Crystal & Space group & Method & Optical absorption per unit volume of a small spherical particle in water between 400 and 700 nm [μm²/μm³] & Optical absorption per unit volume of a small spherical particle in water between 700 and 1350 nm [μm²/μm³] \\
\hline
Sr2Rh3Ge2 & Pmma & r2SCAN meta-GGA & 18 & 4.8 \\
cubic Ga1 Ni4 Zr1 & F-43m & r2SCAN meta-GGA & 13 & 4.5 \\
CaAl & Pbcm & r2SCAN meta-GGA & 22 & 5.1 \\
trigonal O1 Zr6 & P-31c & r2SCAN meta-GGA & 13 & 3.8 \\
tetragonal Ba1 Ga1 La1 & P4/nmm & r2SCAN meta-GGA & 19 & 5.3 \\
hexagonal In1 N2 Sn1 Ti4 & P-6m2 & r2SCAN meta-GGA & 15 & 5.7 \\
orthorhombic Ni4 Y2 Zn5 & Fmmm & r2SCAN meta-GGA & 17 & 5.3 \\
orthorhombic Ga1 Ta1 Zr1 & Fmmm & r2SCAN meta-GGA & 14 & 4.6 \\
Ca3ZrZn4 & P4/mmm & r2SCAN meta-GGA & 25 & 6.6 \\
orthorhombic Al1 Rh1 Ru1 Sc1 & Pmmm & r2SCAN meta-GGA & 14 & 9.5 \\
tetragonal Al1 Ga1 Sc6 & P4/mmm & r2SCAN meta-GGA & 24 & 4.7 \\
tetragonal Al2 Cu4 Sc1 Zr1 & P4/mmm & r2SCAN meta-GGA & 16 & 6.8 \\
orthorhombic In3 La2 Rh1 & Pmm2 & r2SCAN meta-GGA & 19 & 6.0 \\
orthorhombic Ga3 Ir2 Ru1 & Cmmm & r2SCAN meta-GGA & 15 & 9.1 \\
La2Zn & I4/mmm & r2SCAN meta-GGA & 17 & 4.7 \\
orthorhombic Ag1 Al1 Y2 & Pmma & r2SCAN meta-GGA & 17 & 5.6 \\